Computed values

1. Ba3La3AsP2Se3 (Cm): B3PW91 energy of mixing from BaLaPSe and BaLaAsSe in the R3m structure 0.663 meV/atom